1. K2MgCoH6 (No. 164): DFT-LDA density of states within about 0.2 eV of the Fermi energy 0.296 states/eV per atom